Ba1 I1 Sb1 Sr1 [R3m]
functional: HSE06
calculated band gap: 1.8 eV

P1 S1 Y2 [P4/mmm]
functional: r2SCAN
calculated band gap: 0.0 eV

Te3 Y4 Zn1 [Cmmm]
functional: r2SCAN+rVV10
calculated band gap: 0.0 eV

Be2 K2 Na4 O5 [P4_2/mnm]
functional: HSE06
calculated band gap: 4.1 eV

Ce3 N6 Nd1 Pm2 [C2/m]
functional: HSE06
remark: 4f levels left out
calculated band gap: 0.0 eV

Au3 Bi1 Sb1 [P-1]
functional: HSE06
calculated band gap: 0.0 eV

Cr1 Ni1 O12 V4 [P1]
functional: HSE06
calculated band gap: 1.5 eV

Rb2K3TlF6 [C2/m]
functional: r2SCAN
calculated band gap: 4.6 eV

Ca2AuSn2 [C2/m]
functional: r2SCAN
calculated band gap: 0.0 eV

C11H10N2O3S [P-1]
functional: r2SCAN+rVV10
calculated band gap: 1.3 eV

Ag3BiO3 [I41]
functional: HSE06
calculated band gap: 2.6 eV

C7H6N4S [P-1]
functional: HSE06
calculated band gap: 2.9 eV

Eu2 F5 [C2/c]
functional: HSE06
calculated band gap: 0.2 eV

Be5 Co6 Ge1 [Cmmm]
functional: HSE06
calculated band gap: 0.0 eV

Al1 Bi1 Se1 [P2_1/m]
functional: HSE06
calculated band gap: 0.9 eV

B1 Fe1 Mo1 [Pmma]
functional: r2SCAN
calculated band gap: 0.0 eV

B2 Gd2 N2 Ni1 Rh1 [P-4m2]
functional: r2SCAN
calculated band gap: 0.0 eV

GdFe2GeP [I4mm]
functional: HSE06
calculated band gap: 0.0 eV

Ag6 O6 Te1 [R-3]
functional: r2SCAN
calculated band gap: 0.4 eV

Ag3 Ge5 P6 [I-43m]
functional: HSE06
calculated band gap: 0.9 eV
observed: band gap 0.76 eV (single crystal, p-type)

(H3S)(BF4) [P-1]
functional: HSE06
calculated band gap: 8.9 eV

Co2 Ir1 Rh9 [P4/mmm]
functional: HSE06
calculated band gap: 0.0 eV

ordered Ga0.5Al0.5Sb [I-42d]
functional: HSE06
calculated band gap: 1.4 eV

Br6 Sr1 U1 [C2/c]
functional: HSE06
calculated band gap: 3.1 eV